Crystal & Space group & Theory & Result \\
\hline
V2Mo3Cr4 & P-3m1 & r2SCAN & length of lattice vector a 4.209 Å; unit-cell edge length c 7.740 Å; ρ$_{calc}$ 8.357 g/cm3; mean nearest-neighbour (NN) spacing 2.536 Å; shortest interatomic distance 2.518 Å \\
Ba3Mg4Zn4 & I-42m & r2SCAN & length of lattice vector a 8.632 Å; unit-cell edge length c 8.627 Å \\